Within r2SCAN+rVV10 on rev-vdW-DF2 geometries, an ordered monolayer of the phosphonic acid C11H25O4P (R-PO(OH)2 → RPO3H* + ½ H2, R = 11-hydroxyundecyl) on adsorbate-free NiAl(110) (remark: not checked against measurements; a small difference, which magnifies errors) is found to have a reaction energy per added molecule (on going from 3.46 to 4.33 per nm², negative if favourable) of -3.9 eV. Within r²SCAN, interfacial Mo in the Ir(111)/Ta-TaN(0001) coincidence interface (Ta-terminated TaN, WC structure type) (solute coverage 1 atom per 1.02 nm², 16:13 coincidence cell, 13.9° rotation, TaN strained 2.7% and 2.7%) (remark: not checked against measurements; an idealized interface, with no sites tried inside the TaN; the host has moments that may be an artifact; the conductor would break within itself first) is found to have a free-surface segregation energy from a substitutional site in bulk Ir (negative if bound) (solute on the Ir fracture surface) of -0.24 eV.